Simulation summary

At the DFT-r2SCAN level, Sc4Ru7SiAs5 (space group Amm2) shows a G of 108 GPa and a Young's modulus (Y) of 271 GPa.